First-principles data

Calculations on brittle cleavage along a (111) sheet of Zr solutes occupying Ir lattice sites in cubic iridium (Ir) (Fm-3m, #225) (Zr coverage 3.91 atoms nm⁻² or 1 per 4 primitive 1×1 cells, no net cell charge, cleavage through a 2.22 Å interlayer gap) with PBEsol on rescaled r²SCAN geometries (remark: the same calculation in r2SCAN missed its lab check) yield a change in the relaxed work of separation per Zr atom (its segregation energy from the crystal to the new surface, negative if it embrittles) of -0.37 eV and a relative change in the relaxed work of separation (from the pure crystal's) of -4.3 %.